Calculated properties

Crystal; Symmetry; Case; Theory; Remark; Result
Rb4KI5; Immm; neutral I vacancy (site 1 of 3), 30-atom cell; r²SCAN; -; "average outward displacement of the defect's nearest neighbors -0.030 Å; maximum atomic displacement in the host lattice 0.089 Å"
Sc3Hf5N8; R-3m, no. 166; neutral Hf_Sc, relative to the pure elements, supercell of 32 atoms; GGA-PBEsol; -; formation energy E_f 0.68 eV
Heusler MnRu2Ga; Fm-3m; (110) surface, 6.3 Å film; GGA-PBEsol; not the ground state; "electronic density of states near the Fermi level (within about 0.2 eV) 0.816 states/eV per atom; spin polarization P close to the Fermi level 35.67 %; largest atomic spin magnetic moment 3.063 μB"
WMoPt4; -; film with its surfaces parallel to the (110) planes, approximately 8 Å thick; HSE; -; electron work function 4.96 eV
CoB2SnO6; R-3; F substituting for O, 1 in 18; PBEsol+DMFT; -; "maximum long-time d-shell magnetic moment in the paramagnetic phase 2.926 μB; maximum short-time (τ = 0) d-shell moment 2.941 μB"
Ba5Bi2O2; P4/mmm, no. 123; Sn_Bi (12-fold site), on 1 of 8 sublattice sites; r²SCAN; -; calculated HOMO-LUMO gap 0.000 eV
Fe2Ir3(10-11) slab; R-3m, no. 166; 6.9 Å thick; GGA-PBEsol; -; surface energy σ 3.04 J m⁻²
Ti2Ag3(100) slab; P4/nmm, no. 129; 8.3 Å thick; GGA-PBEsol; doubtful; "electronic density of states near the Fermi level (within about 0.2 eV) 0.992 states/eV per atom; spin polarization P close to the Fermi level 6.88 %; largest atomic spin magnetic moment 1.218 μB"
MgPbBr4; P2/m; sheet, 2 layers; r²SCAN+rVV10; -; me* 0.38 m_e
Sc2RuIr(110) slab; Fm-3m, no. 225; 9.0 Å thick; TM; -; calculated bandgap energy 0.00 eV
LaInOSe2(100) slab; P4/nmm, no. 129; 8.2 Å thick; PET-MAD-S 1.6 (machine-learned potential); -; surface energy σ 0.48 J m⁻²
chalcopyrite zinc silicon phosphide; -; Co_Zn, on 1 of 8 sublattice sites; HSE; doubtful: it includes the strain energy of another functional's geometry; substitutional energy 0.10 eV
Ca2Cu3Zn; P6_3/mmc, no. 194; -; HSE; -; electronic density of states near the Fermi level (within about 0.4 eV) 0.431 states/eV per atom
Ca4Mg4SiGe3; I4mm, no. 107; -; MS0; doubtful: it includes the strain energy of another functional's geometry; ΔH_mix relative to CaMgGe (P4/nmm) and CaMgSi (P4/nmm) 0.508 meV/atom
Sc2InN3(010) slab; C2/c, no. 15; 14.4 Å thick; HSE; -; calculated bandgap energy 1.41 eV
AlTa2W5; Pm, no. 6; -; MS1; doubtful: it includes the strain energy of another functional's geometry; formation energy per atom 0.00 eV atom⁻¹